Relaxed structures from a DFT study of the Ga vacancy at the Ga core of the 90° Shockley partial in GaSb (F-43m)

They can include metastable forms and reference structures, such as a clean host or a free molecule. Learned potentials proposed many of the starting structures, and made any amorphous part.

The defect in the dipole's cell (Ga287Sb288, charge +3), relaxed in r2SCAN:
575
Lattice="21.2393 -21.3152 0.0118 23.7565 21.3152 -0.032 0 0 17.3492" pbc="T T T"
Sb 22.159 -18.2 0.019
Ga 24.641 -17.302 0.024
Sb 16.98 -14.64 0.017
Sb 24.506 -14.646 0.017
Ga 19.488 -13.748 0.019
Ga 26.98 -13.729 0.025
Sb 11.881 -11.11 0.022
Sb 19.442 -11.083 0.014
Sb 26.931 -11.081 0.011
Ga 14.396 -10.185 0.012
Ga 21.95 -10.203 0.01
Ga 29.417 -10.195 -0.001
Sb 29.427 -7.551 0.001
Sb 14.421 -7.498 0.003
Sb 21.976 -7.539 0.008
Ga 24.483 -6.652 0.004
Ga 31.919 -6.684 0.017
Ga 9.359 -6.59 0.01
Ga 16.959 -6.637 0.012
Sb 17.049 -3.969 0.022
Sb 24.593 -3.989 0.001
Sb 31.966 -4.036 0.014
Ga 4.172 -3.115 0.01
Ga 19.601 -3.106 0.007
Ga 27.104 -3.09 -0.005
Sb 19.885 -0.45 0.045
Ga 1.269 0.457 0.02
Ga 22.431 0.456 0.007
Sb 22.809 3.101 -0.002
Sb 38.362 3.06 0.006
Ga 25.345 4.014 -0.005
Ga 40.862 4.016 -0.006
Ga 10.76 4.114 0.011
Sb 18.003 6.632 -0.001
Sb 33.093 6.597 0.022
Sb 25.487 6.672 -0.003
Ga 20.499 7.53 -0.009
Ga 35.628 7.51 -0.006
Ga 28.016 7.554 0
Sb 13.134 10.215 -0.012
Sb 20.558 10.189 0.001
Sb 28.073 10.222 -0.003
Ga 15.619 11.067 0.026
Ga 23.05 11.095 -0.009
Ga 30.597 11.111 0.011
Sb 23.029 13.758 -0.011
Sb 30.599 13.791 -0.008
Ga 18.069 14.584 -0.015
Ga 25.525 14.649 -0.015
Sb 25.427 17.311 -0.022
Ga 20.423 18.187 -0.017
Sb 3.817 -0.454 0.066
Ga 9.025 0.547 0.059
Ga 33.068 3.905 0.067
Sb 15.594 13.702 0.068
Ga 34.471 -3.249 0.187
Sb 34.998 -0.671 0.695
Sb 37.641 -0.654 1.915
Ga 13.138 -6.535 2.146
Sb 13.134 -3.834 2.123
Sb 31.093 -0.492 2.114
Sb 15.886 -0.382 2.129
Sb 23.674 -0.442 2.149
Ga 26.237 0.465 2.089
Ga 42.553 0.473 2.14
Sb 11.808 2.917 2.108
Sb 26.607 3.108 2.147
Ga 14.111 4.11 2.137
Ga 9.445 7.598 2.137
Sb 21.674 17.294 2.149
Ga 24.15 18.194 2.146
Sb 18.412 -18.192 2.181
Ga 20.905 -17.293 2.186
Sb 20.764 -14.639 2.181
Sb 28.226 -14.643 2.178
Ga 15.657 -13.8 2.184
Ga 23.257 -13.754 2.181
Sb 15.648 -11.109 2.179
Sb 23.205 -11.096 2.174
Sb 30.636 -11.089 2.163
Ga 33.131 -10.265 2.165
Ga 10.618 -10.19 2.191
Ga 18.168 -10.207 2.184
Ga 25.695 -10.202 2.177
Sb 33.117 -7.642 2.166
Sb 10.628 -7.496 2.181
Sb 18.198 -7.529 2.189
Sb 25.714 -7.548 2.169
Ga 20.725 -6.655 2.176
Ga 28.206 -6.663 2.165
Sb 5.475 -3.983 2.181
Sb 20.834 -3.988 2.181
Sb 28.295 -4.008 2.16
Ga 38.014 -3.269 2.168
Ga 7.995 -3.081 2.184
Ga 15.725 -3.051 2.155
Ga 23.363 -3.095 2.164
Ga 30.792 -3.148 2.186
Sb 7.755 -0.406 2.2
Ga 5.132 0.465 2.19
Ga 18.535 0.452 2.155
Sb 4.657 3.105 2.177
Sb 19.035 3.084 2.156
Ga 36.941 3.854 2.168
Ga 7.114 4.022 2.159
Ga 21.563 3.984 2.152
Ga 29.187 3.966 2.155
Sb 21.724 6.644 2.162
Sb 29.282 6.639 2.159
Sb 36.886 6.562 2.157
Sb 14.318 6.731 2.164
Ga 16.812 7.544 2.168
Ga 31.832 7.493 2.203
Ga 24.233 7.553 2.16
Sb 16.848 10.186 2.188
Sb 24.296 10.215 2.162
Sb 31.862 10.186 2.177
Ga 19.327 11.082 2.168
Ga 26.806 11.107 2.16
Sb 19.3 13.734 2.168
Sb 26.796 13.773 2.155
Ga 21.778 14.636 2.159
Ga 29.308 14.665 2.158
Sb 23.829 20.858 2.155
Ga 35.595 -6.802 2.276
Sb 34.287 3.01 2.29
Sb 35.565 -4.172 2.377
Ga 33.543 0.447 2.607
Sb 11.894 -0.218 4.004
Sb 41.258 -0.46 4.243
Ga 29.853 0.451 4.232
Ga 38.675 0.454 4.198
Ga 10.79 4.149 4.181
Sb 22.167 -18.204 4.349
Sb 16.977 -14.652 4.345
Sb 24.502 -14.655 4.348
Ga 19.487 -13.761 4.345
Ga 26.982 -13.768 4.344
Sb 19.446 -11.097 4.342
Sb 26.916 -11.12 4.342
Ga 14.386 -10.173 4.338
Ga 21.953 -10.214 4.34
Ga 29.394 -10.238 4.332
Sb 21.982 -7.551 4.334
Sb 29.382 -7.607 4.333
Sb 14.397 -7.476 4.321
Ga 31.883 -6.836 4.335
Ga 24.485 -6.656 4.333
Ga 16.932 -6.597 4.345
Sb 31.88 -4.222 4.33
Sb 24.594 -3.998 4.324
Sb 16.993 -3.912 4.348
Ga 4.159 -3.126 4.346
Ga 19.563 -3.083 4.333
Ga 27.098 -3.101 4.322
Ga 11.871 -2.911 4.326
Sb 3.861 -0.459 4.328
Sb 19.79 -0.422 4.341
Sb 27.359 -0.448 4.291
Ga 1.326 0.46 4.322
Ga 22.396 0.454 4.309
Ga 14.733 0.558 4.349
Sb 22.803 3.098 4.314
Sb 38.333 3.096 4.32
Sb 15.342 3.169 4.288
Ga 17.868 3.99 4.331
Ga 25.346 3.999 4.309
Ga 40.859 4.003 4.308
Sb 18.01 6.648 4.342
Sb 25.486 6.662 4.321
Sb 10.67 6.764 4.316
Ga 20.506 7.534 4.331
Ga 28.016 7.545 4.321
Ga 35.626 7.494 4.336
Ga 13.138 7.627 4.335
Sb 13.129 10.247 4.344
Sb 20.561 10.19 4.333
Sb 28.071 10.216 4.325
Ga 23.05 11.095 4.332
Ga 30.594 11.106 4.337
Sb 23.028 13.756 4.328
Sb 30.595 13.787 4.327
Ga 18.069 14.604 4.345
Ga 25.523 14.643 4.323
Sb 25.419 17.303 4.315
Ga 20.431 18.202 4.313
Ga 24.646 -17.306 4.35
Sb 11.877 -11.123 4.355
Ga 9.356 -6.592 4.354
Sb 39.234 -4.063 4.36
Sb 9.335 -3.901 4.353
Ga 8.908 0.585 4.373
Sb 30.419 3.064 4.351
Sb 8.352 3.193 4.351
Sb 33.085 6.587 4.405
Ga 15.631 11.047 4.365
Sb 15.615 13.674 4.406
Ga 34.291 -3.277 4.543
Ga 33.05 3.894 4.464
Sb 33.794 -0.686 5.068
Sb 31.134 -0.662 6.254
Sb 37.683 -0.499 6.431
Ga 42.535 0.46 6.413
Ga 11.743 0.668 6.42
Sb 18.386 -18.203 6.511
Ga 20.887 -17.309 6.514
Sb 20.752 -14.651 6.516
Sb 28.216 -14.634 6.521
Ga 15.707 -13.752 6.514
Ga 23.247 -13.768 6.516
Sb 15.673 -11.08 6.499
Sb 23.194 -11.109 6.511
Sb 30.635 -11.077 6.506
Ga 10.617 -10.201 6.526
Ga 18.189 -10.195 6.504
Ga 25.683 -10.218 6.505
Ga 33.125 -10.234 6.526
Sb 25.695 -7.566 6.504
Sb 33.115 -7.609 6.531
Sb 10.62 -7.508 6.525
Sb 18.217 -7.526 6.49
Ga 20.739 -6.651 6.495
Ga 28.185 -6.697 6.501
Ga 13.142 -6.572 6.5
Sb 28.244 -4.055 6.499
Sb 5.446 -4.007 6.521
Sb 20.849 -3.988 6.48
Sb 13.163 -3.873 6.478
Ga 30.736 -3.262 6.477
Ga 37.976 -3.164 6.509
Ga 7.954 -3.107 6.51
Ga 23.376 -3.095 6.486
Ga 15.736 -2.997 6.534
Sb 7.615 -0.436 6.501
Sb 23.668 -0.442 6.462
Ga 5.057 0.463 6.486
Ga 18.523 0.465 6.527
Ga 26.196 0.48 6.463
Sb 4.646 3.108 6.505
Sb 19.074 3.095 6.498
Sb 26.58 3.119 6.488
Sb 11.842 3.29 6.475
Ga 7.098 4.035 6.522
Ga 21.596 3.989 6.485
Ga 29.142 4 6.486
Ga 37.048 3.983 6.528
Ga 14.336 4.107 6.515
Sb 36.952 6.649 6.503
Sb 14.341 6.735 6.506
Sb 21.74 6.652 6.498
Sb 29.263 6.661 6.5
Ga 24.247 7.548 6.492
Ga 31.806 7.528 6.54
Ga 9.434 7.607 6.484
Ga 16.834 7.564 6.519
Sb 16.858 10.2 6.537
Sb 24.3 10.211 6.498
Sb 31.851 10.206 6.516
Ga 19.342 11.078 6.504
Ga 26.809 11.094 6.497
Sb 19.318 13.723 6.5
Sb 26.787 13.76 6.494
Ga 29.296 14.642 6.496
Ga 21.786 14.653 6.495
Sb 21.683 17.313 6.486
Ga 24.162 18.208 6.485
Sb 23.856 20.874 6.451
Ga 35.605 -6.789 6.58
Sb 35.575 -4.159 6.647
Sb 34.521 3.062 6.634
Sb 15.857 -0.315 6.651
Ga 35.249 0.493 6.942
Ga 30.101 0.456 8.533
Sb 14.434 -7.525 8.642
Sb 17.073 -3.974 8.636
Ga 11.746 -3.122 8.62
Sb 11.069 -0.508 8.615
Sb 41.43 -0.457 8.625
Sb 19.933 -0.448 8.607
Sb 27.502 -0.445 8.573
Ga 38.933 0.436 8.55
Ga 22.461 0.46 8.618
Sb 30.45 3.094 8.629
Sb 22.155 -18.207 8.682
Ga 24.632 -17.31 8.685
Sb 24.503 -14.652 8.684
Sb 16.983 -14.643 8.687
Ga 19.492 -13.753 8.687
Ga 26.972 -13.729 8.676
Sb 11.879 -11.115 8.698
Sb 19.445 -11.087 8.678
Sb 26.928 -11.081 8.675
Ga 14.4 -10.207 8.67
Ga 21.953 -10.205 8.678
Ga 29.408 -10.18 8.666
Sb 21.977 -7.54 8.67
Sb 29.423 -7.54 8.674
Ga 9.306 -6.663 8.699
Ga 31.919 -6.682 8.69
Ga 16.965 -6.644 8.659
Ga 24.484 -6.649 8.67
Sb 39.228 -4.086 8.655
Sb 9.225 -3.999 8.705
Sb 24.593 -3.985 8.661
Sb 31.966 -4.033 8.689
Ga 4.179 -3.105 8.699
Ga 19.622 -3.102 8.651
Ga 27.103 -3.088 8.661
Sb 3.907 -0.435 8.71
Ga 1.332 0.455 8.671
Sb 8.297 3.138 8.697
Sb 22.822 3.105 8.657
Sb 38.366 3.06 8.68
Sb 15.524 3.261 8.697
Ga 33.063 3.903 8.741
Ga 25.352 4.012 8.658
Ga 40.867 4.013 8.666
Ga 17.997 4.078 8.68
Ga 10.702 4.152 8.676
Sb 33.089 6.595 8.697
Sb 18.072 6.71 8.687
Sb 25.486 6.668 8.668
Sb 10.651 6.767 8.661
Ga 28.012 7.543 8.673
Ga 35.625 7.506 8.67
Ga 13.139 7.602 8.675
Ga 20.556 7.58 8.672
Sb 13.131 10.222 8.672
Sb 20.586 10.228 8.678
Sb 28.059 10.206 8.673
Ga 15.621 11.072 8.705
Ga 23.073 11.12 8.668
Ga 30.579 11.079 8.688
Sb 15.596 13.707 8.745
Sb 30.557 13.749 8.676
Sb 23.042 13.778 8.666
Ga 18.072 14.589 8.661
Ga 25.537 14.663 8.665
Sb 25.436 17.324 8.658
Ga 20.43 18.191 8.658
Ga 8.595 0.477 8.775
Ga 34.471 -3.248 8.862
Ga 14.898 0.709 9.004
Sb 34.996 -0.67 9.373
Ga 12.713 0.708 10.206
Sb 37.644 -0.651 10.588
Sb 13.255 -3.911 10.729
Sb 28.196 -14.613 10.844
Sb 15.651 -11.115 10.847
Sb 23.202 -11.095 10.846
Sb 30.623 -11.058 10.836
Ga 33.125 -10.251 10.843
Ga 18.173 -10.214 10.847
Ga 25.692 -10.2 10.846
Sb 33.115 -7.631 10.843
Sb 18.206 -7.537 10.842
Sb 25.708 -7.543 10.841
Ga 20.731 -6.657 10.839
Ga 28.2 -6.656 10.84
Ga 13.181 -6.595 10.792
Sb 20.848 -3.989 10.833
Sb 28.286 -4 10.835
Ga 38.014 -3.266 10.843
Ga 15.864 -3.058 10.806
Ga 23.373 -3.092 10.828
Sb 31.077 -0.488 10.788
Sb 16.419 -0.436 10.839
Sb 23.681 -0.438 10.794
Ga 18.897 0.453 10.839
Ga 26.238 0.466 10.751
Ga 42.588 0.475 10.809
Sb 19.143 3.111 10.845
Sb 26.606 3.11 10.82
Sb 11.892 3.19 10.789
Ga 36.941 3.852 10.842
Ga 21.636 4.009 10.837
Ga 29.185 3.967 10.83
Ga 7.039 4.065 10.828
Ga 14.301 4.182 10.825
Sb 29.282 6.64 10.835
Sb 36.886 6.56 10.832
Sb 21.763 6.666 10.841
Ga 9.408 7.638 10.809
Ga 24.261 7.568 10.839
Sb 24.31 10.228 10.84
Ga 19.347 11.105 10.847
Ga 26.816 11.116 10.84
Sb 19.311 13.753 10.845
Sb 26.8 13.78 10.838
Ga 21.789 14.651 10.837
Ga 29.309 14.673 10.847
Sb 21.684 17.307 10.826
Ga 24.159 18.206 10.826
Sb 23.879 20.874 10.822
Sb 18.418 -18.192 10.855
Ga 20.912 -17.295 10.86
Sb 20.765 -14.639 10.854
Ga 15.66 -13.804 10.855
Ga 23.258 -13.755 10.853
Ga 10.622 -10.187 10.872
Sb 10.641 -7.492 10.861
Sb 5.476 -3.976 10.876
Ga 30.785 -3.145 10.859
Ga 7.984 -3.042 10.907
Ga 5.114 0.458 10.928
Sb 4.611 3.098 10.854
Sb 14.362 6.788 10.859
Ga 31.832 7.493 10.88
Ga 16.857 7.588 10.854
Sb 16.867 10.219 10.868
Sb 31.865 10.187 10.855
Ga 35.595 -6.797 10.953
Sb 34.283 3.009 10.965
Sb 35.565 -4.168 11.053
Sb 7.69 -0.373 11.093
Ga 33.532 0.448 11.28
Sb 12.774 -0.412 12.612
Ga 12.098 -2.999 12.93
Sb 41.271 -0.455 12.908
Ga 29.837 0.452 12.911
Ga 38.685 0.457 12.867
Ga 10.649 4.167 12.939
Sb 22.158 -18.202 13.036
Ga 24.635 -17.304 13.043
Sb 24.494 -14.652 13.029
Sb 16.978 -14.647 13.022
Ga 19.489 -13.757 13.02
Ga 26.968 -13.753 13.026
Sb 11.883 -11.124 13.032
Sb 19.444 -11.091 13.018
Sb 26.908 -11.108 13.017
Ga 14.397 -10.186 13.013
Ga 21.952 -10.209 13.015
Ga 29.386 -10.228 13.014
Sb 29.376 -7.599 13.011
Sb 14.42 -7.496 12.993
Sb 21.976 -7.545 13.011
Ga 31.878 -6.83 13.011
Ga 24.48 -6.653 13.01
Ga 16.959 -6.633 13.014
Ga 9.402 -6.515 13.032
Sb 31.874 -4.216 13.004
Sb 39.235 -4.059 13.035
Sb 17.062 -3.961 13.013
Sb 24.585 -3.992 13.003
Sb 9.437 -3.802 13.033
Ga 4.157 -3.112 13.038
Ga 19.621 -3.097 13.009
Ga 27.091 -3.097 13.001
Sb 27.337 -0.442 12.973
Ga 15.237 0.433 13.008
Ga 1.33 0.463 13.03
Ga 22.516 0.456 13.015
Sb 15.437 3.112 12.959
Sb 22.84 3.108 13.01
Sb 30.414 3.064 13.029
Sb 38.336 3.098 12.993
Sb 8.22 3.211 13.011
Ga 17.914 4.002 12.999
Ga 25.371 4.011 12.997
Ga 40.864 4.007 12.984
Sb 18.039 6.655 13.018
Sb 25.505 6.674 13.004
Sb 10.652 6.783 12.955
Ga 20.527 7.545 13.006
Ga 35.627 7.492 13.012
Ga 13.127 7.639 13.012
Ga 28.032 7.562 13.001
Sb 20.571 10.198 13.01
Sb 28.09 10.235 13.003
Sb 13.122 10.256 13.019
Ga 15.627 11.053 13.043
Ga 23.059 11.103 13.009
Ga 30.615 11.137 13.013
Sb 23.033 13.762 13.006
Sb 30.634 13.827 13.005
Ga 18.069 14.608 13.022
Ga 25.526 14.651 13.004
Sb 25.421 17.31 12.997
Ga 20.432 18.206 12.988
Sb 3.861 -0.444 13.073
Sb 19.974 -0.447 13.063
Ga 33.046 3.893 13.14
Sb 33.085 6.587 13.081
Sb 15.614 13.679 13.083
Ga 34.286 -3.274 13.217
Ga 8.908 0.657 13.322
Sb 33.785 -0.683 13.742
Ga 11.185 0.668 14.368
Sb 31.126 -0.661 14.93
Sb 37.684 -0.498 15.099
Ga 42.52 0.463 15.091
Sb 11.779 3.2 15.08
Ga 14.252 4.051 15.1
Sb 23.83 20.871 15.134
Sb 18.384 -18.199 15.193
Ga 20.885 -17.302 15.2
Sb 20.749 -14.644 15.197
Sb 28.206 -14.603 15.207
Ga 23.246 -13.762 15.198
Ga 15.707 -13.745 15.194
Sb 15.671 -11.071 15.187
Sb 23.19 -11.103 15.19
Sb 30.635 -11.082 15.179
Ga 10.625 -10.185 15.199
Ga 18.19 -10.194 15.188
Ga 25.682 -10.218 15.189
Ga 33.121 -10.227 15.201
Sb 25.692 -7.565 15.183
Sb 33.113 -7.604 15.206
Sb 10.648 -7.488 15.193
Sb 18.215 -7.526 15.187
Ga 20.738 -6.653 15.183
Ga 28.183 -6.697 15.183
Ga 13.178 -6.578 15.175
Sb 28.239 -4.054 15.177
Sb 5.481 -3.987 15.188
Sb 20.85 -3.99 15.186
Sb 13.24 -3.89 15.176
Ga 30.732 -3.262 15.154
Ga 37.975 -3.162 15.182
Ga 15.818 -3.062 15.194
Ga 23.377 -3.096 15.179
Ga 7.986 -3.039 15.189
Sb 23.684 -0.443 15.203
Ga 18.694 0.453 15.228
Ga 26.207 0.481 15.173
Sb 4.64 3.113 15.202
Sb 19.082 3.094 15.181
Sb 26.588 3.122 15.179
Ga 21.6 3.994 15.174
Ga 29.147 4.005 15.17
Ga 37.05 3.983 15.201
Ga 7.08 4.08 15.202
Sb 36.955 6.65 15.178
Sb 14.324 6.693 15.154
Sb 21.744 6.653 15.178
Sb 29.27 6.668 15.18
Ga 16.811 7.543 15.179
Ga 31.811 7.538 15.217
Ga 9.44 7.599 15.154
Ga 24.252 7.553 15.171
Sb 16.849 10.183 15.209
Sb 24.306 10.215 15.175
Sb 31.861 10.219 15.19
Ga 19.333 11.067 15.177
Ga 26.816 11.104 15.173
Sb 19.312 13.714 15.175
Sb 26.801 13.77 15.169
Ga 21.779 14.647 15.17
Ga 29.312 14.663 15.169
Sb 21.675 17.308 15.162
Ga 24.15 18.206 15.161
Ga 35.603 -6.786 15.255
Sb 35.574 -4.157 15.321
Sb 7.575 -0.4 15.344
Sb 16.116 -0.407 15.312
Ga 5.036 0.464 15.276
Sb 34.522 3.063 15.307
Ga 35.248 0.493 15.611
Sb 11.731 -0.23 16.882
Ga 38.923 0.435 17.224
Ga 30.112 0.456 17.215
Sb 39.222 -4.09 17.329
Sb 9.322 -3.904 17.347
Ga 11.844 -2.906 17.266
Sb 41.414 -0.461 17.299
Sb 27.517 -0.449 17.268
Ga 14.555 0.573 17.304
Sb 8.335 3.148 17.339
Sb 30.458 3.094 17.308
Sb 15.308 3.161 17.334
Ga 17.844 3.973 17.33
Sb 10.67 6.736 17.318
Ga 13.139 7.594 17.325
